calcium lanthanum manganese oxide Ca2LaMn3O9 (Pnma) by r2SCAN+U → per-atom electron population of the occupied O(2p) states 5.0, DOS-weighted average of E − EF over occupied O 2p states -3.51 eV
scandium hafnium manganese antimonide Sc3Hf3MnSb2 (P-62m) by r²SCAN → V/N 22.1 Å³/atom
MnSr2TeO6 (I4/m) by r2SCAN+U → magnetization M 0.00 μB/atom
NaInNpBr6 (P-31c) by r2SCAN+U → mean Bader basin volume V_Bader of Na 9.8 Å^3, mean Bader basin volume V_Bader of In 32.2 Å^3, mean Bader basin volume V_Bader of Np 19.7 Å^3, mean Bader basin volume V_Bader of Br 43.1 Å^3